DFT results

| Compound | Symmetry | Case | Functional | Remark | Result |
|---|---|---|---|---|---|
| monoclinic KRb2Tl3I6 | C2/m, #12 | - | PET-OMAD-S (machine-learned potential) | - | bulk modulus K 15 GPa |
| InAlPAs | Pmn21 | (100) surface, 8.2 Å film | WC | doubtful: it includes the strain energy of another functional's geometry | surface energy γ 0.7 J m⁻² |
| HfPt3Se8 | - | 2D slab | r2SCAN | - | electron affinity χ 4.6 eV |
| Ta2NbWC3 | R3m | Ti substituting for Nb, 1 in 4 | HISS | - | DOS within ~0.4 eV of E_F 0.272 states/eV per atom |
| tetragonal LuPb2 | I4/mmm, #139 | (100) slab, 11.5 Å thick film | r2SCAN | - | DOS within ~0.2 eV of E_F 0.825 states/eV per atom |
| rhombohedral MgPbS2 | R-3m, #166 | (11-20) slab, 7.8 Å thick film | HSE06 | - | calculated VBM–CBM gap 2.8 eV |
| YPt2Ge2 | P4/nmm | - | r2SCAN | - | cell volume per atom 18 Å³/atom |
| Na2ZrTeO6 | R-3 | (11-20) surface, 11.1 Å film | HSE06 | - | electron affinity χ 3.5 eV |